| compound | symmetry | functional | reflectance (450 nm) [%] | reflectance (550 nm) [%] | reflectance (633 nm) [%] | reflectance (650 nm) [%] |
|---|---|---|---|---|---|---|
| MoCo₂Ru | P4/mmm | r²SCAN | 68 | 68 | 68 | 68 |